First-principles data

1. Li2BaAs (P4/nmm), (101) surface: r2SCAN+rVV10 work function 1.99 eV
2. Er3Sb2Se (No. 71), (010) facet: r2SCAN meta-GGA work function 3.18 eV
3. Ta3In (Pm-3n), (221) surface: r2SCAN meta-GGA work function 4.07 eV
4. AlMnFe2 (No. 139), (100) facet: r2SCAN meta-GGA work function 4.15 eV
5. Al2W3Si4 (No. 5), (20-1) facet: r2SCAN meta-GGA work function 4.51 eV
6. Ga8CuSc2 (No. 123), (113) facet: r2SCAN+rVV10 work function 4.38 eV
7. YIr3 (R-3m), (01-15) surface: r2SCAN meta-GGA work function 4.22 eV
8. LaNi4Cu (P-6m2), (11-21) surface: r2SCAN meta-GGA work function 3.74 eV